Simulation summary

r²SCAN run on CsTl2(CO3)2 (space group P-1) finished: ΔHf = -1.36 eV/atom
r²SCAN run on HfNi₉Zn₂ (space group P4/mmm) finished: ΔHf = -0.23 eV/atom
r2SCAN+rVV10 run on K₂LiRhCl₆ (space group P3̄m1) finished: ΔHf = -1.74 eV/atom
r2SCAN+rVV10 run on ordered RaSe₀.₂₅S₀.₇₅ (space group Cmmm) finished: ΔHf = -2.27 eV/atom
r2SCAN+U run on NiGa₂O₄ (space group R3m) finished: ΔHf = -1.89 eV/atom
r2SCAN+rVV10 run on AgNpCl₆ (space group R3̄) finished: ΔHf = -1.58 eV/atom
r²SCAN run on ordered RhGe₀.₅Si₀.₅ (space group P2₁/m) finished: ΔHf = -0.70 eV/atom
r²SCAN run on BiScV₂O₈ (space group P3̄m1) finished: ΔHf = -2.54 eV/atom
r²SCAN run on RhCu₅Au₂ (space group I4/mmm) finished: ΔHf = -0.01 eV/atom
r²SCAN run on La₂Pt₃GaGe₄ (space group P4̄m2) finished: ΔHf = -0.95 eV/atom
r²SCAN run on Mg₇In₅ (space group C2/m) finished: ΔHf = -0.09 eV/atom
r²SCAN run on Sc₁₀Sn₃Bi₃ (space group P6̄2m) finished: ΔHf = -0.73 eV/atom
r²SCAN run on FePdPtZn (space group I4̄m2) finished: ΔHf = -0.42 eV/atom
r²SCAN run on Y₃Ge (space group P4₂/n) finished: ΔHf = -0.57 eV/atom
r2SCAN+rVV10 run on RbPmMgBr6 (space group P-31c) finished: ΔHf = -1.95 eV/atom
r²SCAN run on Cs(BF₄)₂ (space group C2/m) finished: ΔHf = -2.83 eV/atom
r2SCAN+rVV10 run on Cd₂GeBr₆ (space group P3̄1m) finished: ΔHf = -0.88 eV/atom
r²SCAN run on Cu₂FeSiS₄ (space group I4̄2m) finished: ΔHf = -0.58 eV/atom
r2SCAN+rVV10 run on InSbF₄ (space group P2₁/c) finished: ΔHf = -2.28 eV/atom
r²SCAN run on TaVSi₂As₂ (space group P4mm) finished: ΔHf = -0.49 eV/atom
r²SCAN run on ZrNiAs (space group P6₃/mmc) finished: ΔHf = -0.96 eV/atom
r²SCAN run on Ta₃AsSe₃ (space group P6₃/m) finished: ΔHf = -0.81 eV/atom
r²SCAN run on Sc₂VGaC (space group P4/mmm) finished: ΔHf = -0.65 eV/atom
r²SCAN run on Sc₅Mo₂ (space group I4/mmm) finished: ΔHf = 0.05 eV/atom
r²SCAN run on Ti₄Ir₂N (space group Fd3̄m) finished: ΔHf = -1.19 eV/atom
r2SCAN+rVV10 run on FrNpSe₃ (space group Pm3̄m) finished: ΔHf = -1.38 eV/atom
r²SCAN run on Y₄Ru₂Ag (space group R3̄m) finished: ΔHf = -0.30 eV/atom
r2SCAN+rVV10 run on LiErIn₂Cl₆ (space group P2₁/c) finished: ΔHf = -1.91 eV/atom
r²SCAN run on Li₆Hf₂O₇ (space group C2/c) finished: ΔHf = -2.82 eV/atom
r²SCAN run on Dy₃Rh₄Ge₁₃ (space group Pm3̄n) finished: ΔHf = -0.53 eV/atom
r²SCAN run on SrCrOsO₆ (space group P312) finished: ΔHf = -2.01 eV/atom
r2SCAN+U run on BaSrCeCrO₆ (space group P1) finished: ΔHf = -3.01 eV/atom